Computed values

| Formula | System | Method | Remark | Overall migration barrier of the domain wall past the defect in the easier direction [eV] | Overall migration barrier of the domain wall past the defect in the harder direction [eV] |
|---|---|---|---|---|---|
| La_Hf at the 180° domain wall on (010) in polar orthorhombic Hf<sub>0.5</sub>Zr<sub>0.5</sub>O<sub>2</sub> (space group Pca2_1) | with the tetragonal pattern kept and the polar layers in register, cations ordered in planes that alternate along c, at -1% biaxial strain across the polar axis, charge -1, defect at (0, 0, 0) of the non-polar parent's cell, one defect per 53 Å² of wall, wall moving with oxygen staying in its cation tetrahedron | LDA on r2SCAN+rVV10 geometries | not checked against measurements; the wall slides freely from some places; uncorrected for its images' field, which can attract the wall | 0.533 | 0.662 |
| Ce_Hf at the 180° domain wall on (010) in polar orthorhombic Hf<sub>0.5</sub>Zr<sub>0.5</sub>O<sub>2</sub> (space group Pca2_1) | with the tetragonal pattern kept and the polar layers in register, cations ordered in planes that alternate along c, charge 0, defect at (0, 0, 0) of the non-polar parent's cell, one defect per 53 Å² of wall, wall moving with oxygen staying in its cation tetrahedron | r2SCAN on r2SCAN+rVV10 geometries | not checked against measurements; the wall slides freely from some places | 0.384 | 0.405 |